trigonal Li4Ta4O9 in No. 162 by r2SCAN -> mean atomic volume 10.0 Å3/atom
hexagonal VRe4C3 in No. 187 by r2SCAN -> calculated Eg 0.00 eV
cubic Ni7FeO8 in No. 225 by r2SCANh -> mean atomic volume 9.1 Å3/atom
Hf2Ni3 in Cmcm by r2SCAN -> ρ 12.15 g/cc, formation energy with respect to competing phases 75 meV atom⁻¹, cohesive energy Ec 5.79 eV per atom, Fermi-level density of states 0.48 per eV per atom
1T-Li2NiO2 by r2SCAN+U -> bulk modulus B 129 GPa
Ir4ZnAl3 in Pmmm by r2SCAN -> elastic shear modulus 133 GPa, Young's modulus (Y) 339 GPa
triclinic Ag8Mn7PoF48 in No. 1 by r2SCAN -> ρ 4.69 g/cc, formation energy with respect to competing phases 11 meV atom⁻¹, cohesive energy Ec 3.53 eV per atom
tetragonal K4CaUSi4O14 in No. 118 by HSE06 -> mean atomic volume 15.4 Å3/atom
trigonal Ta2MoO6 in No. 162 by r2SCAN+U -> formation energy -2.73 eV per atom
tetragonal Ti6Sn2H in No. 139, no spin by r2SCAN -> formation energy -0.37 eV per atom
monoclinic Ti8Zn16Ga8H in No. 6, no spin by r2SCAN -> formation energy -0.34 eV per atom
orthorhombic AcSBr(010) in No. 61 by r2SCAN+rVV10 -> E_surf 0.42 J/m²